First-principles data

Task: estimate the PBEsol+DMFT result for orthorhombic Co6 Ge5 Ta1 (Cmmm).
Answer: largest paramagnetic-state d-shell local moment at long times 0.363 μB, largest instantaneous d-shell moment m_inst 1.413 μB and m*/m_band 1.557